Q: What does DFT (PBEsol) give for Li2TaNbO6 (R3) (remark: doubtful: it includes the strain energy of another functional's geometry)?
A: The energy relative to the composition-weighted average of LiNbO$_{3}$ and LiTaO$_{3}$ in their R3c forms is 1.893 meV/atom.